[GGA-PBE] tetragonal Ti2SrBaO6 (P4mm, no. 99), nitrogen at the oxygen position (site 2 of 4), on 1 of 24 sublattice sites: substitution energy = 5.24 eV
[LDA] Mg7ZnO8 (Cmmm), N substituting for O (site 3 of 4), 1 in 16: substitution energy = 6.26 eV
[rSCAN] trigonal MoReS2Te2 (P3m1, no. 156), bismuth at the tellurium position (next to 3 Re), on 1 of 8 sublattice sites (remark: doubtful: it includes the strain energy of another functional's geometry): substitution energy = -0.22 eV
[GGA-PBEsol] tetragonal ordered In0.5Al0.5Sb (P-4m2, no. 115), tin at the antimony position, on 1 of 16 sublattice sites: substitution energy = 0.76 eV